First-principles data

crystal; case; method; remark; passivation reaction energy (negative if exothermic) exchanging atoms with double hcp La and hcp Hf (Fermi level at mid-gap of orthorhombic HfO2) [eV]
O vacancy with 2 La in place of 2 Hf beside it near the interface of orthorhombic HfO2(100) on amorphous SiO2; 0.7 Å from interface 1, on the orthorhombic HfO₂ side; DFT (r2SCAN); "one site in one model; a lower state of another sort isn't counted; includes a wider rearrangement of the stack; not checked against measurements"; -0.41